Simulation summary

| compound | symmetry | functional | remark | formation energy [eV/atom] |
|---|---|---|---|---|
| Co7Mn | P4/mmm | SevenNet-l3i5 (machine-learned potential) | - | 0.0 |
| Mn7Si | Fm-3m | TM | doubtful: it includes the strain energy of another functional's geometry | 0.1 |
| AlCo8Nb2Ta | R3m | MACE-MPA-0 (machine-learned potential) | - | -0.2 |
| Bi2CoLa4 | P21/m | DFT (LDA) | doubtful: it includes the strain energy of another functional's geometry | -0.6 |
| TlBiAg2Se4 | C2/m | DFT-r2SCAN | - | -0.3 |
| Y3Co3Sn | Cmcm | DFT-r2SCAN | - | -0.3 |
| Mo7Ti | Cmmm | SevenNet-l3i5 (machine-learned potential) | - | 0.0 |
| SnZnCdO4 | Pmma | MS2 | doubtful: it includes the strain energy of another functional's geometry | -1.5 |